r²SCAN predicts that Sr2Cu5Al5 (Amm2, No. 38) has a nearest neighbours (Cu–Al) of 2.46 Å and a nearest neighbours (Sr–Cu) of 3.20 Å.